1. amorphous In-Ga-Zn-O (In:Ga:Zn = 4:1:1), In atom (bonded to 6 O; 2.79 Å from the defect) at interstitial H (charge +1; as a hydroxyl; nearest metals Ga at 2.6 Å, In at 2.6 Å, In at 2.8 Å, In at 3.0 Å and In at 3.3 Å): r2SCAN meta-GGA (remark: such values missed their lab check, which had only other elements; a learned potential made the glass; the structure isn't a minimum in HSE06; includes a lasting rearrangement of the glass) C_Q (e²qQ/h) of ¹¹⁵In -162 MHz, electric-field-gradient (EFG) asymmetry η 0.50